First-principles data

With DFT-PBEsol, we obtain for the thorium nickel silicide ThNi2Si2 in I4/mmm a rise of the highest Raman-active line for 1% of linear compression of 25.6 cm⁻¹.
Calculations on the cobalt aluminum germanide Co3Al2Ge2 in R-3m with DFT-r2SCAN yield a rise of the highest Raman-active line for 1% of linear compression of 19.2 cm⁻¹.
Calculations on the calcium beryllium germanide CaBeGe in P-6m2 with DFT-PBEsol yield a rise of the highest Raman-active line for 1% of linear compression of 19.1 cm⁻¹.
With DFT-r2SCAN, we obtain for the lanthanum nickel silicide La3Ni3Si7 in Amm2 a rise of the highest Raman-active line for 1% of linear compression of 16.9 cm⁻¹.